Simulation summary

At the MS-B86bl level, the (11-20) surface of YIr2O6 (P-31m) (10.4 Å film) (remark: not the ground state; doubtful: it includes the strain energy of another functional's geometry) shows a surface energy γ of 1.2 J m-2.

According to MACE-MPA-0 (machine-learned potential), the point defect V_In (q = 0) (site 2 of 4) in In2GaP2As (Pm) (24-atom cell, chemical potentials of the pure elements) has a formation energy E_f of 2.9 eV.

According to DFT (PBEsol), Ba3SrAg (Pm-3m) has a Poisson's ratio (Hill) of 0.268.

According to rMS-RPBEl, the (001) surface of Mg4VO5 (I4/m) (8.5 Å thick film) (remark: not the ground state) has an electron affinity (EA) of 1.3 eV.

At the DFT (PBEsol) level, Si substituting for B in KBO2 (R-3c) (1 in 12) shows a calculated largest energy gap near the Fermi level of 3.093 eV and a calculated HOMO-LUMO gap of 0.599 eV.

At the optB88-vdW level, the (110) surface of YAuAgAl (F-43m) (4.8 Å thick film) shows a work function of 3.0 eV.

According to r2SCAN+D3(BJ), the point defect I_Te in Ga4TeSe3 (P21/m) (1 of 4 replaced) has a calculated largest energy gap near the Fermi level of 0.970 eV and a calculated HOMO-LUMO gap of 0.000 eV.

At the GAM level, Nb4SiBi2 (I4/mcm) shows a density of states within about 0.4 eV of the Fermi energy of 0.618 states/eV per atom.

According to WC, the point defect V_Ti (q = 0) (site 1 of 3) in Ti3Ta2NbRu6 (P4mm) (24-atom cell, chemical potentials of the pure elements) (remark: doubtful: it includes the strain energy of another functional's geometry) has a formation energy E_f of 2.5 eV.

At the r2SCAN+rVV10 level, Hf substituting for Sb in Ba3NiSb2O9 (P-3m1) (1 in 4) shows a net spin magnetic moment per cell of 5 Bohr magnetons and a highest spin magnetic moment among all atomic sites of 1.950 Bohr magnetons.

According to HSE06 hybrid DFT, the point defect V_Pb (q = 0) (site 2 of 4) in Pb4S3Se (Cmmm) (32-atom host supercell) has a calculated largest energy gap near the Fermi level of 0.978 eV and a calculated HOMO-LUMO gap of 0.000 eV.

At the DFT (PBEsol) level, the (100) surface of LuCuAs2 (P4/nmm) (3.8 Å thick film) shows a surface energy γ of 1.2 J m-2.